Calculated properties

Within GGA-PBEsol, $\mathrm{Bi_{Te}}$ (4-fold site) in MoSn$_3$S$_4$Te$_4$ [#8] (substituted fraction x = 1/8) is found to have a mean density of states in a window of roughly ±0.4 eV centred on E$_F$ of 0.474 states/eV per atom. Within GGA-PBEsol, a (10-10)-oriented surface of Sc$_4$RuCu$_2$Ga [#166] (d$_{slab}$ = 3.9 Å) is found to have a specific surface energy of 1.7 J/m². A neutral Al-on-Co antisite in CoAl11 [P-3m1] (48-atom cell) was studied in PBEsol+SOC, where its mean density of states in a window of roughly ±0.4 eV centred on E$_F$ equals 0.445 states/eV per atom, its largest atomic spin magnetic moment equals 0.291 μB and its highest atom-resolved orbital moment m$_L$ in absolute value equals 0.012 μB. Fe$_6$Pt$_2$PdNi [#99] was studied in r²SCAN, where its formation energy equals -0.2 eV/atom.